Calculated properties

With HSE06@PBE, we obtain for ordered Ge2.5Si0.5N4 (space group R-3m, no. 166) (+0.75% biaxial strain parallel to (11-20)) a theoretical Eg of 3.1 eV.

Calculations on L10 FeNi (initial structure: P4/mmm) with PBE yield a density of electronic states g(E) within roughly 0.2 eV on either side of the Fermi level of 0.632 states/eV per atom, an average Fermi velocity of 4.527 10⁵ m/s, a DOS spin polarization near EF of -46.94 %, a largest on-site spin moment of 2.652 μ_B and an energy per atom referenced to the P4mm structure of -24.59 meV atom⁻¹. In the lab, Fe0.5Ni0.5 (alloy, Fm-3m) shows an ordered moment of 2.6 μB (for Fe, neutron diffraction and magnetometry).

Calculations on SiO2 (space group P6222) (-3% biaxial strain in the (10-10) plane) with GLLB-SC (remark: doubtful) yield a directionally averaged hole effective mass (harmonic mean) of 3.795 m_0.

With PET-MAD-S 1.6 (machine-learned potential), we obtain for the magnesium cadmium zinc sulfide Mg2CdZnS4 (space group I-42m, no. 121) (-2.4% biaxial strain parallel to (001)) a strain energy Es of 5.096 meV atom⁻¹ and an average in-plane stress (σxx + σyy)/2 (tensile > 0) of -1.554 GPa.

With PBEsol, we obtain for the barium yttrium niobium oxide Ba2YNbO6 (space group Fm-3m, no. 225) an E_form of -3.2 eV per atom.

With AM05, we obtain for the barium calcium sulfide BaCa2S3 (space group P-3m1, no. 164) (remark: doubtful: it includes the strain energy of another functional's geometry) an E_form of -2.0 eV per atom.

Calculations on Ta2SiGe (space group Pmm2) (+1.5% uniaxial strain along [010], other dimensions held) with r2SCAN yield a density of electronic states g(E) within roughly 0.2 eV on either side of the Fermi level of 0.336 states/eV per atom, an average Fermi velocity of 7.340 10⁵ m/s, a strain energy Es of 3.642 meV atom⁻¹ and a uniaxial stress (tension positive) of 4.670 GPa.

Calculations on intermetallic TaZn2 (space group P6_3/mmc, no. 194) with PET-OMat-S (machine-learned potential) yield an average volume per atom of 15 Å³/atom.

Calculations on the zinc indium oxide Zn2In2O5 (space group P6_3/mmc, no. 194) with SevenNet-0 (machine-learned potential) yield a C44 of 38.29 GPa, a Voigt-Reuss-Hill Poisson ratio ν_VRH of 0.365, a polycrystalline P-wave velocity of 5.626 km/s, an aggregate shear-wave velocity VS of 2.597 km/s and a Debye temperature ΘD from the average sound velocity of 365.9 K.

Calculations on cubic ZrBaO3 (space group Pm-3m, no. 221) (-1% biaxial strain parallel to (111)) with GW (G₀W₀@PBEsol) yield a theoretical Eg of 4.7 eV. As measured, unstrained ZrBaO3 (cubic perovskite, Pm-3m) has a band gap of 5.3 eV.

With SevenNet-l3i5 (machine-learned potential), we obtain for the sodium lanthanum titanium oxide NaLaTi2O6 (space group P4/mmm, no. 123) a K0 of 175 GPa.

Calculations on the lanthanum nickel indium antimonide La2NiInSb4 (space group P-4m2, no. 115) with PBEsol yield an average volume per atom of 25 Å³/atom.